Simulation summary

We ran DFT-r2SCAN on rhombohedral Sc3Zr2N5 (R-3m) and found that its density is 5.53 g/cm^3, its energy relative to competing phases is 12 meV atom⁻¹, its cohesion energy is 6.85 eV atom⁻¹ and its density of states at the Fermi level is 0.20 per eV per atom.

When ScMgB4 (P6/mmm) is calculated with DFT-r2SCAN, the V/N is 9.8 Å3/atom.

When BaS7 (C2) is calculated with DFT-r2SCAN, the shear modulus μ is 7 GPa and the E-modulus is 17 GPa.

When orthorhombic Ba11InSb2As7 (Iba2) is calculated with r²SCAN+rVV10, the K0 is 32 GPa.

When Be10O7N2 (R3m) is calculated with DD-RSH-CAM, the calculated DD-RSH-CAM minimum direct gap minus fundamental gap is 1.11 eV.

When Pt4Ge3Sb2Te3 (P-1) is calculated with r²SCAN+rVV10, the shear modulus μ is 66 GPa and the E-modulus is 168 GPa.

When perovskite-type RbNbO3 (Amm2) is calculated with DFT-r2SCAN (remark: without LO-TO splitting), the maximum zone-center phonon frequency (no LO-TO splitting) is 641 cm⁻¹.

We ran DFT-r2SCAN on orthorhombic TlCuZrS3 (Cmcm) and found that its net spin moment is 0.00 μB/atom.

When Mg4Zr13O30 (P-1) is calculated with DFT-r2SCAN, the net spin moment is 0.00 μB/atom.

We ran r²SCAN+rVV10 on hexagonal Al5Nb3O12 (P63/mmc) and found that its V/N is 9.8 Å3/atom.

When triclinic Ti4O5N2 (P-1) (temperature: 300) is calculated with DFT-HSE06, the κL along the highest-κL direction (BTE, HSE06, 300 K) is 3.76 W/mK, the directionally averaged lattice thermal conductivity κL of the isotopically pure crystal at room temperature from the HSE06 phonon BTE is 3.29 W/mK, the proportion of heat-carrying phonon scattering due to 4-phonon interactions at room temperature (Peierls-Boltzmann equation, HSE06 hybrid functional) is 11.8 %, the cutoff MFP giving half of the total lattice thermal conductivity at room temperature by the BTE with the HSE06 hybrid functional is 24.2 nm, the BTE-calculated a-axis lattice thermal conductivity κL at room temperature at the HSE06 level is 3.31 W/mK and the lattice contribution to the thermal conductivity along b at room temperature (Boltzmann transport, HSE06 hybrid functional) is 3.16 W/mK.

We ran at 0 K, r²SCAN on monoclinic LiGaNbN3 (P21) and found that its max. clamped EO coefficient rij is 2.13 pm/V, its maximum ratio of clamped n³r to the dielectric constant in the field direction is 2.50 pm/V and its n³r^S in the optimum orientation is 34.0 pm/V.

When cubic La3AlO (Pm-3m) is calculated with DFT-r2SCAN, the shear modulus μ is 41 GPa and the E-modulus is 103 GPa.

We ran strained cells' levels (r²SCAN, without spin-orbit coupling) on stannite-type Cu2CdSiTe4 (temperature: 600, bands: hse06, carriers: electrons, doping: 19) and found that its electron deformation potential is 4.7 eV.

We ran DFT-r2SCAN on monoclinic Pd3SnO8 (P2/m) and found that its V/N is 11.7 Å3/atom.

We ran r²SCAN+rVV10 on the rhombohedral Bi2Ge3Te6(0001) surface (R-3m) and found that its E_vac − E_VBM is 5.05 eV.

We ran r²SCAN+rVV10 on the trigonal Mo5Ru(01-14) surface (P-3m1) and found that its work function Φ is 4.28 eV.

We ran DFT-r2SCAN on the rhombohedral Co7Pt6(0001) surface (R-3m) and found that its specific surface energy is 2.00 J m⁻².

We ran DFT-HSE06 on Sr3Pd2O5 (Immm) and found that its minimum vertical separation between the two lowest conduction bands near the CBM (HSE06, up to 5 eV) is 0.65 eV and its HSE06 limited electron DOS mass is 0.74 m_e.

We ran Meep, on r²SCAN with the gap of HSE06 on rhombohedral Pb2ScSbO6 (R3) and found that its wire-grid extinction ratio (ER) at λ = 193 nm is 37.2 dB and its transmittance of the wire-grid polariser at a wavelength of 193 nm is 28 %.

When Pt2Ga2O7 (P2/m) is calculated with Boltzmann equation in the hybrid HSE06, the proportion of lattice thermal conductivity due to interband phonon tunnelling at room temperature (Boltzmann transport, HSE06) is 5.06 %, the maximum-to-minimum directional phonon thermal conductivity ratio at room temperature from HSE06 is 4, the κL along the lowest-κL direction (HSE06, 300 K) is 5.34 W/mK, the mean phonon Γ/ω (HSE06, 300 K) is 1.3 % and the average lattice thermal conductivity at room temperature from the Boltzmann transport equation (HSE06) is 11.18 W/mK.

We ran r²SCAN+U on monoclinic Cu2Be4O5 (C2) and found that its calculated band gap is 2.54 eV.

We ran r²SCAN+rVV10 on orthorhombic CsCu2Br3 (Cmcm) and found that its net spin moment is 0.00 μB/atom.

When hexagonal Mg4Ni9Ge6 (P6/mmm) is calculated with DFT-r2SCAN, the density is 6.85 g/cm^3, the energy relative to competing phases is 69 meV atom⁻¹, the cohesion energy is 4.06 eV atom⁻¹ and the density of states at the Fermi level is 0.36 per eV per atom.